DFT results

| crystal | space group | system | method | remark | result |
|---|---|---|---|---|---|
| cubic Laves phase Co2Ti | - | Ga atom occupying a Co lattice site (Ga_Co), x_Ga = 6.25% | DFT (r2SCAN) | - | electronic density of states near the Fermi level (within about 0.4 eV) 1.305 states/eV per atom |
| AuBaGe2Pd | No. 67 | Sr atom occupying a Ba lattice site (Sr_Ba), site fraction 1/6 | vdW-DF3-opt2 | - | electronic density of states near the Fermi level (within about 0.4 eV) 0.510 states/eV per atom |
| ScSiZr | No. 129 | neutral Sc on the Zr site (Sc_Zr), 24-site supercell | LDA (VWN) | - | electronic density of states near the Fermi level (within about 0.4 eV) 0.834 states/eV per atom |
| Co5Fe3 | No. 166 | Ga atom occupying a Co lattice site (Ga_Co) (next to 8 Co), site fraction 1/20 | DFT (r2SCAN) | - | electronic density of states near the Fermi level (within about 0.4 eV) 0.566 states/eV per atom; degree of spin polarisation around EF -53.84 %; maximum site-projected spin moment 3.091 μB |
| CSnTaZr | No. 164 | - | hybrid DFT (HSE06) | - | electronic density of states near the Fermi level (within about 0.4 eV) 0.322 states/eV per atom |
| CrN4NbTi2 | No. 160 | - | DFT (r2SCAN) | - | electronic density of states near the Fermi level (within about 0.4 eV) 0.388 states/eV per atom; degree of spin polarisation around EF 2.06 %; maximum site-projected spin moment 2.431 μB |
| Al3Au2Y | No. 191 | neutral Au interstitial (Au_i), 54-site supercell | r2SCAN+SOC | doubtful | electronic density of states near the Fermi level (within about 0.4 eV) 0.257 states/eV per atom |
| CaP4Ru6 | No. 187 | neutral vacant Ru site (Va_Ru) (11-fold site), 33-site supercell | DFT (PBEsol) | - | electronic density of states near the Fermi level (within about 0.4 eV) 0.600 states/eV per atom |
| TaRhAl2 | P4/mmm | Hf substituting for Ta, 1 in 8 | DFT (PBEsol) | - | electronic density of states near the Fermi level (within about 0.4 eV) 0.327 states/eV per atom |
| AgNRhSr2 | No. 123 | - | DFT (r2SCAN) | - | electronic density of states near the Fermi level (within about 0.4 eV) 0.378 states/eV per atom; G_VRH 35.36 GPa; VRH-averaged elastic modulus E 90.64 GPa; single-crystal elastic constant C11 109.3 GPa; single-crystal elastic constant C12 22.42 GPa; single-crystal elastic constant C13 35.85 GPa |
| Ti3Cu4Ge2 | P31m | neutral Ge-on-Cu antisite (12-fold site), 27-atom cell | AM05 | - | electronic density of states near the Fermi level (within about 0.4 eV) 0.603 states/eV per atom |
| Al3Ga2Mg3Pd | No. 157 | - | WC | - | electronic density of states near the Fermi level (within about 0.4 eV) 0.352 states/eV per atom |
| C2CuNZr4 | No. 166 | neutral N on the C site (N_C), 32-site supercell | r2SCAN+SOC | doubtful: the cells may differ in a second way, such as a distortion that only some of them made, so their differences needn't come from the stated change | electronic density of states near the Fermi level (within about 0.4 eV) 0.439 states/eV per atom |
| BaMg6Al2 | P4/mmm | - | r2SCAN+SOC | - | electronic density of states near the Fermi level (within about 0.4 eV) 0.388 states/eV per atom |
| Cu4HfIr | No. 216 | Ta atom occupying a Hf lattice site (Ta_Hf), site fraction 1/4 | PBEsol+SOC | - | electronic density of states near the Fermi level (within about 0.4 eV) 0.562 states/eV per atom |
| Al2GaY | No. 123 | Tl atom occupying an Al lattice site (Tl_Al), site fraction 1/16 | hybrid DFT (HSE06) | - | electronic density of states near the Fermi level (within about 0.4 eV) 0.304 states/eV per atom |
| Pt9ScTi2 | No. 123 | - | BEEF-vdW | - | electronic density of states near the Fermi level (within about 0.4 eV) 0.441 states/eV per atom |
| Ru7Si6Zr4 | No. 229 | neutral Si on the Ru site (Si_Ru) (12-fold site), 34-site supercell | N12 | - | electronic density of states near the Fermi level (within about 0.4 eV) 0.535 states/eV per atom |
| S2Se2SnW | No. 187 | In atom occupying a Sn lattice site (In_Sn), site fraction 1/4 | HISS | - | electronic density of states near the Fermi level (within about 0.4 eV) 0.145 states/eV per atom |
| AuBaO2 | No. 12 | - | hybrid DFT (HSE06) | - | electronic density of states near the Fermi level (within about 0.4 eV) 1.057 states/eV per atom |
| Ba2Pd5B4 | C2/m | - | DFT (PBEsol) | - | electronic density of states near the Fermi level (within about 0.4 eV) 0.287 states/eV per atom |
| GaMnNi6 | No. 123 | Mo atom occupying a Mn lattice site (Mo_Mn), site fraction 1/4 | DFT (PBEsol) | - | electronic density of states near the Fermi level (within about 0.4 eV) 1.010 states/eV per atom; degree of spin polarisation around EF 9.27 %; net spin magnetic moment per cell 13.85 μB; maximum site-projected spin moment 3.061 μB |
| Ca5Ir3O12 | P-62m | Fe substituting for Ir, 1 in 6 | hybrid DFT (HSE06) | doubtful: the cells may be in different spin or electronic states, so their differences needn't come from the stated change | electronic density of states near the Fermi level (within about 0.4 eV) 0.077 states/eV per atom |
| Al5W | No. 182 | Ti atom occupying an Al lattice site (Ti_Al) (site 1 of 3), site fraction 1/40 | DFT (PBEsol) | - | electronic density of states near the Fermi level (within about 0.4 eV) 0.233 states/eV per atom |
| AuCu2In4Ni5 | No. 156 | Ag atom occupying a Cu lattice site (Ag_Cu) (next to 3 Au, 5 In and 6 Ni), site fraction 1/6 | DFT (PBEsol) | - | electronic density of states near the Fermi level (within about 0.4 eV) 0.517 states/eV per atom |
| Al5In3N6P2 | No. 156 | Zn atom occupying an Al lattice site (Zn_Al) (site 2 of 5), site fraction 1/15 | AM05 | - | electronic density of states near the Fermi level (within about 0.4 eV) 0.075 states/eV per atom |
| ScNbCo4 | F-43m | Pt substituting for Co, 1 in 16 | DFT (PBEsol) | - | electronic density of states near the Fermi level (within about 0.4 eV) 1.274 states/eV per atom |
| MgZn2Al2 | I4/mmm | - | DFT-LDA | - | electronic density of states near the Fermi level (within about 0.4 eV) 0.319 states/eV per atom |
| LaNiO3 | No. 74 | - | DFT (r2SCAN) | - | electronic density of states near the Fermi level (within about 0.4 eV) 0.118 states/eV per atom; degree of spin polarisation around EF 92.73 %; maximum site-projected spin moment 1.008 μB |
| Cu2InSc2 | No. 127 | Pt atom occupying a Cu lattice site (Pt_Cu), site fraction 1/12 | hybrid DFT (HSE06) | - | electronic density of states near the Fermi level (within about 0.4 eV) 0.524 states/eV per atom |
| C3GaNb4 | No. 194 | - | hybrid DFT (HSE06) | - | electronic density of states near the Fermi level (within about 0.4 eV) 0.249 states/eV per atom; G_VRH 158.9 GPa; VRH-averaged elastic modulus E 390.8 GPa; single-crystal elastic constant C11 465.7 GPa; single-crystal elastic constant C12 141.0 GPa; single-crystal elastic constant C13 148.9 GPa |
| AlN3Zr4 | No. 194 | S atom occupying a N lattice site (S_N) (site 1 of 2), site fraction 1/18 | hybrid DFT (HSE06) | - | electronic density of states near the Fermi level (within about 0.4 eV) 0.234 states/eV per atom |